DFT results

Task: estimate the ωB97M-V/SMD//B3LYP-D4 with no outer waters result for [Ni(C2H4NO2)2(H2O)2](aq) (octahedral, triplet, ligand bound by 2 amine N and 2 carboxyl O; ligand, in any protonation state: glycinate).
Answer: Wiberg index of the nickel–carboxyl oxygen bond 0.18, Wiberg bond order between nickel and the ligand's amine nitrogen 0.21 and Ni–OH₂ bond order (Wiberg) 0.13